Calculated properties

DFT (PBEsol) gives the (110) facet of Zr2CN (P4/mmm) (thickness t = 9.2 Å) a density of states within about 0.2 eV of the Fermi level of 0.206 states/eV per atom.

PW91 predicts that the (110) surface of NbO2 (I41/a) (6.9 Å film) has a work function of 3.8 eV.

DFT (PBEsol) predicts that the (11-20) facet of ordered In0.5Ga0.5N (P3m1) (thickness t = 10.1 Å) has an electron affinity of 4.7 eV.

DFT (LDA) gives the (001) facet of rock-salt niobium carbide (Fm-3m) (thickness t = 4.5 Å) a work function of 3.7 eV. As measured, NbC (Fm-3m) has a work function of 4.02 eV (298 K).

DFT (PBE) gives the (100) facet of rutile-type zirconia (thickness t = 4.9 Å) an ionization energy of 7.6 eV.

DFT (PBE) predicts that the (010) facet of PtPdSi2 (Pmc2_1) (thickness t = 6.1 Å) has a surface energy of 1.8 J/m².

DFT (r2SCAN) gives the (11-20) facet of Cd2PI (R3m) (thickness t = 8.7 Å) (remark: doubtful: it includes the strain energy of another functional's geometry) a surface energy of 0.3 J/m².

PET-OMat-S (machine-learned potential) predicts that a neutral Br-on-I antisite in Rb2BrI (P4/mmm) (32-atom cell, from the pure elements) has a formation energy of -0.6 eV.

PW91 gives NaCl-type hafnium carbide a density of states within about 0.2 eV of the Fermi level of 0.141 states/eV per atom.

hybrid DFT (HSE06) predicts that Mg substituting for Al (4-fold site) in Al2NP (R3m) (1 in 14) (remark: doubtful: the step to a band edge, which was taken from another method's bands, may not hold here) has a theoretical gap between filled and empty levels of 0.000 eV.

DFT (PBE) gives a neutral Ta vacancy in Ta (Im-3m) (32-atom cell) a density of states within about 0.4 eV of the Fermi level of 1.180 states/eV per atom.

DFT (PBE) gives a sheet of Mo3Se5S (remark: doubtful) an ionization energy of 5.5 eV.

HSE06@PBE predicts that the (10-10) surface of wurtzite MgTe (P63mc) (4.0 Å film) has an electron affinity of 2.7 eV.

DFT (PBE) gives the neutral point defect v_{Nb} in TaNbC (P3m1) (27-atom supercell) a density of states within about 0.4 eV of the Fermi level of 0.452 states/eV per atom.

DFT (PBEsol) gives a (001)-oriented film of HfNi (roughly 8 angstroms thick) a theoretical band gap of 0.0 eV.

hybrid DFT (HSE06) predicts that In2Ga2PAs3 (R3m) has a theoretical widest gap near the Fermi level of 0.781 eV and a theoretical gap between filled and empty levels of 0.781 eV.